DFT results

PBEsol + Landauer transport run on solute B at the Σ11 (113) [1-10] symmetric tilt boundary of a bcc Mo bicrystal, interstitial solute, N/A = 1.01 nm⁻² (remark: the same calculation in r2SCAN missed its lab check on pure metals' clean boundaries; may not be converged; the boundary changed form in its last relaxation) finished: additional specific resistance due to the solute = -0.020 fΩ m², RA = 0.796 fΩ m², mean reflection coefficient for electrons = 50.1 %, areal Landauer conductance = 0.6291 ×10¹⁵ S/m²
PBEsol + Landauer transport run on nickel at the Σ5 [001](210) symmetrical tilt grain boundary in fcc copper, substitutional at Cu site, 1.17 solute atoms/nm² (remark: the same calculation in r2SCAN missed its lab check on pure metals' clean boundaries; the solute hardly binds there; the solute's site lies off the boundary plane) finished: additional specific resistance due to the solute = 0.016 fΩ m², RA = 0.155 fΩ m², mean reflection coefficient for electrons = 15.3 %, areal Landauer conductance = 0.9824 ×10¹⁵ S/m²
LAK + Landauer transport run on H at the (10-11)[1-210] symmetric tilt boundary in hexagonal close-packed Ru, interstitial solute, N/A = 2.53 nm⁻² (remark: the same calculation in r2SCAN missed its lab check on pure metals' clean boundaries) finished: additional specific resistance due to the solute = 0.019 fΩ m², RA = 0.306 fΩ m², mean reflection coefficient for electrons = 33.3 %, areal Landauer conductance = 1.087 ×10¹⁵ S/m²
PBEsol + Landauer transport run on silicon at the Σ5 [001](310) symmetrical tilt grain boundary in fcc rhodium, substitutional at Rh site, 4.38 solute atoms/nm² (remark: the same calculation in r2SCAN missed its lab check on pure metals' clean boundaries; may not be converged) finished: additional specific resistance due to the solute = 0.091 fΩ m², RA = 0.634 fΩ m², mean reflection coefficient for electrons = 59.8 %, areal Landauer conductance = 0.9436 ×10¹⁵ S/m²